Calculated properties

Formula & Symmetry & Case & Method & Remark & Defect formation enthalpy ΔHf [eV] \\
\hline
beta-cristobalite SiO2 & I-42d, tetragonal & neutral copper at an interstitial site, +1% biaxial (001) strain, 24-atom supercell, O-rich conditions & DFT (PBEsol) & doubtful: it includes the strain energy of another functional's geometry & 4.00 \\
FeNiP & P-62m, hexagonal & neutral iron-on-nickel antisite defect, 27-atom cell, μi = μi(pure element) & SevenNet-0 (machine-learned potential) & - & -0.19 \\
CdFeO2 & R-3m, rhombohedral & neutral cadmium vacancy, 28-atom cell, μi = μi(pure element) & DFT (PBE) & - & -1.17 \\
Pt2Al3 & P-3m1, trigonal & neutral aluminum vacancy (11-fold site), -0.8% biaxial (0001) strain, 45-atom supercell, Al-rich conditions & PET-MAD-S 1.6 (machine-learned potential) & - & 2.61 \\